Computed values

Formula & Symmetry & System & Functional & Remark & Result & experiment \\
\hline
MgSnO$_3$ & R$\bar{3}$ & R$\bar{3}$ chemical order, 62% hetero-pairs & PBEsol & - & average volume per atom 11.6 Å^3/atom & - \\
PdAuPb$_4$ & I422 & +1.2% biaxial strain parallel to (001) & r²SCAN & doubtful & strain energy 1.721 meV per atom & - \\
Pb$_3$S$_2$Te & Cmmm & - & PET-OMat-S (machine-learned potential) & - & average volume per atom 30.1 Å^3/atom & - \\
Tl$_2$SrPbI$_6$ & C2/m & -1.5% biaxial strain parallel to (001) & PET-MAD-S 1.6 (machine-learned potential) & - & average volume per atom 42.2 Å^3/atom & - \\
Rh$_6$PbGe & P$\bar{6}$m2 & -1.2% biaxial strain parallel to (0001) & SevenNet-0 (machine-learned potential) & - & average volume per atom 15.2 Å^3/atom & - \\
ordered TiS$_{0.5}$Se$_{1.5}$ & P3m1 & - & GFN1-xTB (tight binding) & doubtful: it relaxed to a cell whose proportions differ from the given one's by over 8% & average volume per atom 18.7 Å^3/atom & - \\
Cd$_2$MnSeTe$_2$ & Imm2 & -3% (001) biaxial strain, out-of-plane dimension fixed & PBEsol & doubtful: the gap is so narrow that the bands may be inverted & effective mass of electrons 0.23 m0 & - \\
AlTaO$_4$ & P$\bar{4}$2$_1$m & - & HSE06@PBE & - & calculated bandgap energy 5.54 eV & - \\
Heusler MnCo$_2$Ga & - & - & r²SCAN & - & near-Fermi-level density of states (DOS, window half-width ≈ 0.2 eV) 0.713 states/eV per atom; avg. Fermi velocity v$_F$ 2.425 10⁵ m/s; degree of spin polarisation around E$_F$ 0.70 %; largest atomic spin magnetic moment 2.953 μB & ordered moment 3 μB (L21, for Mn) \\
Ti$_2$PtPdSi$_4$ & Pm & -1.2% biaxial strain parallel to (100) & WC & - & near-Fermi-level density of states (DOS, window half-width ≈ 0.2 eV) 0.338 states/eV per atom; strain energy 2.523 meV per atom; avg. in-plane stress (+ = tension) -2.028 GPa & - \\
ordered GaTe$_{0.5}$Se$_{0.5}$ & P6$_3$mc & +3% (0001) biaxial strain, out-of-plane dimension fixed & PBE+D3(BJ) & - & mean nearest-neighbour distance 2.539 Å; shortest bond length from Se to its first coordination sphere 2.567 Å; longest Se–neighbour distance in the first coordination sphere 2.567 Å & - \\
Fe2NiPtB4 & No. 6 & biaxial ε∥ = -2%, (001) plane & PBEsol & - & longest B–neighbour distance in the first coordination sphere 2.366 Å; out-of-plane strain ε$_⊥$ for the (001) orientation 3.278 % & - \\